First-principles data

LAK on r2SCAN geometries run on amorphous InGaZnO4, O atom (bonded to 1 In and 2 Ga; to 1 In, 1 Ga and 1 Zn without the defect; 2.82 Å from the defect) at interstitial H (charge -1; as H on metal; nearest metals Zn at 1.7 Å, In at 2.1 Å, Zn at 2.9 Å, Ga at 3.0 Å and In at 3.2 Å) (remark: such values missed their lab check; a learned potential made the glass; usually not the lowest form at this charge; includes a lasting rearrangement of the glass) finished: quadrupole coupling C_Q of ¹⁷O = 4.06 MHz
HSE06 on r2SCAN geometries run on amorphous 4:2:3 indium-gallium-zinc oxide, O atom (bonded to 2 In and 1 Ga; 3.42 Å from the defect) at interstitial H (charge -1; as a hydroxyl; nearest metals Ga at 2.4 Å, Zn at 2.5 Å, Ga at 2.8 Å, Ga at 2.9 Å and In at 3.0 Å) (remark: such values missed their lab check; a learned potential made the glass; it may ionize in a larger cell; metals trap two of the electrons, and in HSE06 such forms are almost never as stable as charge +1; includes a lasting rearrangement of the glass) finished: quadrupole coupling C_Q of ¹⁷O = 4.43 MHz
LAK on r2SCAN geometries run on amorphous 2:1:1 indium-gallium-zinc oxide, O atom (bonded to 2 In, 1 Ga and 1 Zn; 3.26 Å from the defect) at an O vacancy holding two H (charge +2; as one H on metal and a hydroxyl; the missing O was bonded to 1 In, 1 Ga and 1 Zn; nearest metals Ga at 1.8 Å, Zn at 2.1 Å, In at 2.1 Å, Ga at 3.0 Å and Zn at 3.6 Å) (remark: such values missed their lab check; a learned potential made the glass; includes a lasting rearrangement of the glass) finished: quadrupole coupling C_Q of ¹⁷O = 3.06 MHz
HSE06 on r2SCAN geometries run on amorphous indium gallium oxide with an atomic In:Ga ratio of 1:1, O atom (bonded to 2 In and 1 Ga; 2.85 Å from the defect) at an O vacancy (charge +2; the missing O was bonded to 2 In and 1 Ga; nearest metals In at 2.2 Å, In at 2.4 Å, Ga at 2.8 Å, Ga at 3.1 Å and Ga at 3.4 Å) (remark: such values missed their lab check; a learned potential made the glass; includes a lasting rearrangement of the glass) finished: quadrupole coupling C_Q of ¹⁷O = 4.26 MHz